First-principles data

formula	space group	functional	result
Br6CsU	R-3	HSE06	theoretical direct band gap 2.94 eV; theoretical energy gap including spin-orbit interaction 2.69 eV
thortveitite-type Ge2O7Sc2	-	HSEsol	theoretical direct band gap 6.46 eV; theoretical energy gap including spin-orbit interaction 6.42 eV; density 4.30 g/cc; E_hull (compound itself excluded from the hull) 17 meV per atom